DFT results

| formula | system | method | remark | result |
|---|---|---|---|---|
| H2 adsorbed on Rh(111) precovered with 7.9 NH per nm² | 1.01 nm² cell | RPBE//rev-vdW-DF2 | the same calculation in rev-vdW-DF2 missed its lab check on clean surfaces | surface binding energy of the adsorbate, E_b (negative if bound) 0.02 eV |
| CO2 on clean Cu(100) | intact molecule, surface coverage 0.99 nm^-2 | r2SCAN+rVV10 | this method missed its lab check | adsorption energy, negative when adsorption is favourable -0.23 eV |
| Zr(NEtMe)4 adsorbed on bare wurtzite ZnO(10-10) | intact molecule, surface coverage 0.54 nm^-2 | r2SCAN+rVV10 | not checked against measurements | adsorption energy, negative when adsorption is favourable -3.97 eV |
| AlI on Al-precovered (15.7 Al/nm²) Al-terminated θ-CuAl2(001) | 1.46 nm² of surface per periodic cell | RPBE//rev-vdW-DF2 | the same calculation in rev-vdW-DF2 missed its lab check on clean surfaces; the surface itself rearranges | surface binding energy of the adsorbate, E_b (negative if bound) -1.66 eV; E_ads − E_ads(clean surface), positive if weaker -0.15 eV |
| adsorbed CH3 on Ir(100) | - | rev-vdW-DF2 | this method missed its lab check | surface binding energy of the adsorbate, E_b (negative if bound) -2.37 eV; reaction energy of formation from gaseous CH4 and gaseous H2 0.09 eV |
| adsorbed N2 on θ-phase TaN(0001) with every next-layer N site taken by NH | intact molecule, surface coverage 1.12 nm^-2 | rev-vdW-DF2 | not checked against measurements; an idealized termination | adsorption energy, negative when adsorption is favourable -0.10 eV |
| CO adsorbed on hydroxylated tetragonal SrTiO3(001), SrO-terminated, with 3.3 OH bridging two Sr and 3.3 lattice OH per nm² | intact molecule, surface coverage 0.83 nm^-2 | r2SCAN+rVV10 | not checked against measurements; the real surface's reconstruction is left out; the surface is metastable, as it has a lower form; a bond of the surface opens | adsorption energy, negative when adsorption is favourable -0.35 eV |
| adsorbed AlI3 on NiAl(110) (mixed Al/Ni termination, Cl precoverage 7.5 nm⁻²) | 0.94 nm² of surface per periodic cell | optB88-vdW//rev-vdW-DF2 | the same calculation in rev-vdW-DF2 missed its lab check on clean surfaces; it may split as it lands | surface binding energy of the adsorbate, E_b (negative if bound) -1.31 eV |
| HNMe2 adsorbed on GaAs(110), with one OH on each top Ga and one H on each top As | intact molecule, surface coverage 0.74 nm^-2 | HSE06-D3//r2SCAN+rVV10 | not checked against measurements; the surface is metastable, as it has a lower form; at best metastable, as a reacted form is lower in r2SCAN+rVV10; a bond of the surface opens | adsorption energy, negative when adsorption is favourable -0.88 eV |
| Mo(PhEt)2 adsorbed on Mo(110) precovered with 4.6 NH per nm² | 1.75 nm² cell, PhEt: ethylbenzene | r2SCAN+rVV10//rev-vdW-DF2 | the same calculation in rev-vdW-DF2 missed its lab check on clean surfaces | surface binding energy of the adsorbate, E_b (negative if bound) -1.56 eV; E_ads − E_ads(clean surface), positive if weaker 0.96 eV |
| H2 adsorbed on Ru(10-15) precovered with 1.8 dmpd per nm² | 1.69 nm² cell, dmpd: 2,4-dimethylpentadienyl | optB88-vdW//rev-vdW-DF2 | the same calculation in rev-vdW-DF2 missed its lab check on clean surfaces; an adsorbed state may be short-lived; it may split as it lands | surface binding energy of the adsorbate, E_b (negative if bound) -0.47 eV |
| HI adsorbed on CsCl-type RuSi(110), Ru/Si termination, I precoverage 5.1 nm⁻² | 0.97 nm² of surface per periodic cell | RPBE//rev-vdW-DF2 | the same calculation in rev-vdW-DF2 missed its lab check on clean surfaces | surface binding energy of the adsorbate, E_b (negative if bound) 0.35 eV; E_ads − E_ads(clean surface), positive if weaker 0.37 eV |
| dicobalt hexacarbonyl tert-butylacetylene adsorbed on GaN(0001), with NH2 on three in four of the top Ga atoms and NH3 on the rest | intact molecule, surface coverage 0.95 nm^-2 | RPBE-D3//r2SCAN+rVV10 | not checked against measurements; the slab has an unscreened polarization field | adsorption energy, negative when adsorption is favourable -0.85 eV |
| SiMe3(NMe2) adsorbed on fluorinated rutile SnO2(110), with 4.7 terminal F and 4.7 bridging F per nm² | intact molecule, surface coverage 0.78 nm^-2 | r2SCAN+rVV10 | not checked against measurements; the gap nearly closes, so it's sensitive to the cell and method; depends on the slab's thickness; at best metastable, as a reacted form is lower in r2SCAN+rVV10 | adsorption energy, negative when adsorption is favourable -1.31 eV |
| Zr(NEtMe)4 adsorbed on bare Pd(111) | intact molecule, surface coverage 0.61 nm^-2 | rev-vdW-DF2 | the same calculation in r2SCAN+rVV10 missed its lab check | adsorption energy, negative when adsorption is favourable -3.12 eV |
| Al(CH3CH(CH2)CH3)2Cl adsorbed on Al/Cu-terminated η2-CuAl(001) (axes b < c < a) | - | rev-vdW-DF2 | this method missed its lab check | surface binding energy of the adsorbate, E_b (negative if bound) -1.96 eV; formation energy referenced to solid Al and gas-phase CH4, HCl and H2 2.05 eV |
| SiH2Cl2 adsorbed on Si-terminated CoSi2(111) precovered with 3.4 (EtCp) per nm² | 1.49 nm² cell | rev-vdW-DF2 | this method missed its lab check on clean surfaces; the layer has a lower arrangement that the search missed | surface binding energy of the adsorbate, E_b (negative if bound) -0.39 eV |
| O2 adsorbed on hydroxylated monoclinic ZrO2(-111), with 2.3 terminal OH, 2.3 bridging OH and 2.3 H2O per nm² | coverage 0.75 per nm², intact | RPBE-D3//r2SCAN+rVV10 | not checked against measurements | adsorption energy, negative when adsorption is favourable -0.10 eV |
| ruthenocene (RuCp2) on the adsorbate-free Re(0001) surface | intact molecule, surface coverage 0.95 nm^-2 | rev-vdW-DF2 | the same calculation in r2SCAN+rVV10 missed its lab check; partly dissociated, with a bond stretched by over 18%; at best metastable, as a reacted form is lower in r2SCAN+rVV10 | adsorption energy, negative when adsorption is favourable -2.29 eV |
| NiCl2 adsorbed on the Si-terminated NiSi2(111) surface pre-covered by 7.8 H nm⁻² | 1.15 nm² of surface per periodic cell | r2SCAN+rVV10//rev-vdW-DF2 | the same calculation in rev-vdW-DF2 missed its lab check on clean surfaces; the layer rearranges into a higher form than its reference, and a lower one may exist; it may split as it lands | surface binding energy of the adsorbate, E_b (negative if bound) -1.86 eV; E_ads − E_ads(clean surface), positive if weaker 0.91 eV |
| MoF6 on clean MgO(100) | intact molecule, surface coverage 0.71 nm^-2 | HSE06-D3//r2SCAN+rVV10 | not checked against measurements; a bond of the surface opens | adsorption energy, negative when adsorption is favourable -2.36 eV |
| SiH3CH3 adsorbed on the Si-terminated Mo3Si(110) surface pre-covered by 8.9 Cl nm⁻² | 1.35 nm² of surface per periodic cell | RPBE//rev-vdW-DF2 | the same calculation in rev-vdW-DF2 missed its lab check on clean surfaces | surface binding energy of the adsorbate, E_b (negative if bound) 0.06 eV |
| Ti(OiPr)4 adsorbed on fluorinated bixbyite In2O3(111), with 3.4 bridging F per nm² | coverage 0.56 per nm², intact | HSE06-D3//r2SCAN+rVV10 | not checked against measurements; a bond of the surface opens | adsorption energy, negative when adsorption is favourable -2.85 eV |
| HfF3/HfSi(210) adsorption system (Si-terminated surface, crystal axes chosen so that b < c < a) | - | r2SCAN+rVV10//rev-vdW-DF2 | the same calculation in rev-vdW-DF2 missed its lab check | surface binding energy of the adsorbate, E_b (negative if bound) -3.57 eV; formation energy w.r.t. Hf(s) + HF(g) + H2(g) -6.92 eV |
| CHF3 on an unpassivated Si0.5Ge0.5(100) film surface, buckled dimers, primitive (2×2) reconstruction | intact molecule, surface coverage 0.82 nm^-2 | HSE06-D3//r2SCAN+rVV10 | the same calculation in r2SCAN+rVV10 missed its lab check; one random arrangement of the alloy | adsorption energy, negative when adsorption is favourable -0.23 eV |
| MoO2Br adsorbate on a Mo/Si-terminated (110) slab of tetragonal MoSi2 | - | RPBE//rev-vdW-DF2 | the same calculation in rev-vdW-DF2 missed its lab check | surface binding energy of the adsorbate, E_b (negative if bound) -3.11 eV; formation energy referenced to solid Mo and gas-phase HBr, H2O and H2 -1.88 eV |
| C2H2 adsorbed on a Si-terminated ZrSi2(021) slab (axes c < a < b) | - | RPBE//rev-vdW-DF2 | the same calculation in rev-vdW-DF2 missed its lab check | surface binding energy of the adsorbate, E_b (negative if bound) -1.90 eV; reaction energy of formation from gaseous CH4 and gaseous H2 2.64 eV |
| iPrOH adsorbed on Si(111), with one CH3 on each top Si atom | intact molecule, surface coverage 0.87 nm^-2 | rev-vdW-DF2//r2SCAN+rVV10 | not checked against measurements | adsorption energy, negative when adsorption is favourable -0.24 eV |
| HBr on the bare surface of amorphous HfO2 | intact molecule, surface coverage 0.84 nm^-2 | ωB97M-V//r2SCAN+rVV10 | not checked against measurements; one small patch, and a learned potential made the glass; at best metastable, as a reacted form is lower in r2SCAN+rVV10 | adsorption energy, negative when adsorption is favourable -0.62 eV |
| C2H5SH* on clean GaSb(110) | intact molecule, surface coverage 0.63 nm^-2 | r2SCAN+rVV10 | this method missed its lab check | adsorption energy, negative when adsorption is favourable -0.98 eV |
| Ta(NtBu)(NEt2)3 adsorbed on hydroxylated β-Ga2O3(010), with 5.8 terminal OH and 5.8 bridging OH per nm² | intact molecule, surface coverage 0.49 nm^-2 | RPBE-D3//r2SCAN+rVV10 | not checked against measurements; at best metastable, as a reacted form is lower in r2SCAN+rVV10 | adsorption energy, negative when adsorption is favourable -1.09 eV |
| SiH2Cl2 on δ-Ni2Si(100) in the b < a < c setting, Ni-terminated, precovered with CO (5.7 nm⁻²) | 1.05 nm² of surface per periodic cell | rev-vdW-DF2 | this method missed its lab check on clean surfaces; the layer rearranges into a higher form than its reference, and a lower one may exist; an adsorbed state may be short-lived | surface binding energy of the adsorbate, E_b (negative if bound) -1.29 eV |